Calculations on the (110) surface of Cs2Pt3Te4 (Fmmm) (9.0 Å film) with GGA-PBEsol yield a surface energy of 0.72 J/m2.
With vdW-DF2, we obtain for a (1 1 0)-oriented surface of Co$_2$NiRb$_2$S$_4$ (Fmmm) (film 4.9 angstroms in thickness) (remark: doubtful: it includes the strain energy of another functional's geometry) a surface energy of 0.61 J/m2.
With r²SCAN+D3(BJ)-ATM, we obtain for a (11-20)-oriented surface of ordered Hf$_{0.5}$Zr$_{0.5}$Cu$_3$ (R-3) (film 3.7 angstroms in thickness) (remark: doubtful: it includes the strain energy of another functional's geometry) a surface energy of 2.23 J/m2.
With GGA-PBEsol, we obtain for a (1 0 0)-oriented surface of Al$_2$Ni (C2/m) (film 19.2 angstroms in thickness) a surface energy of 1.21 J/m2.
Calculations on a (1 0 0)-oriented surface of orthorhombic AgAlO$_2$ (film 8.0 angstroms in thickness) with r²SCAN+D3(BJ)-ATM yield a surface energy of 1.41 J/m2.
Calculations on a (0 1 0)-oriented surface of RuTi$_3$ (Immm) (film 13.3 angstroms in thickness) with HSEsol (remark: doubtful: it includes the strain energy of another functional's geometry) yield a surface energy of 2.43 J/m2.
With PET-OMat-S (machine-learned potential), we obtain for the (010) surface of SrN6 (Fddd) (11.5 Å film) a surface energy of 0.29 J/m2.
Calculations on a (1 0 0)-oriented surface of CdSe (Pmmn) (film 4.3 angstroms in thickness) with HSE yield a surface energy of 0.22 J/m2.
Calculations on a (1 1 0)-oriented surface of Au$_2$BiSr$_2$ (Cmmm) (film 13.5 angstroms in thickness) with HSE (remark: doubtful: it includes the strain energy of another functional's geometry) yield a surface energy of 0.80 J/m2.
Calculations on a (1 0 0)-oriented surface of Ga$_2$La$_5$ (C2/c) (film 8.0 angstroms in thickness) with HSE (remark: doubtful: it includes the strain energy of another functional's geometry) yield a surface energy of 0.80 J/m2.
With HSE, we obtain for a (0 0 1)-oriented surface of Ag$_4$O$_5$Te (I4/m) (film 7.8 angstroms in thickness) (remark: doubtful: it includes the strain energy of another functional's geometry) a surface energy of 0.50 J/m2.
Calculations on a (1 1 0)-oriented surface of ordered Ta$_2$W$_{2.5}$Mo$_{0.5}$ (P4/mmm) (film 9.0 angstroms in thickness) with PET-MAD-S 1.6 (machine-learned potential) yield a surface energy of 3.08 J/m2.
Calculations on the (0001) surface of Mg3YSc3 (P63/m) (5.2 Å film) with PET-OMAD-S (machine-learned potential) yield a surface energy of 0.97 J/m2.
Calculations on a (1 1 0)-oriented surface of CuO$_4$Y$_2$ (Cmce) (film 12.3 angstroms in thickness) with r²SCAN yield a surface energy of 1.69 J/m2.
Calculations on a (10-10)-oriented surface of Ga$_2$Mg$_6$Pt (P-62m) (film 20.1 angstroms in thickness) with HSE (remark: doubtful: it includes the strain energy of another functional's geometry) yield a surface energy of 0.87 J/m2.
With EAM (force field), we obtain for a (1 0 1)-oriented surface of Mo$_3$Ta (P4/nmm) (film 9.2 angstroms in thickness) a surface energy of 2.59 J/m2.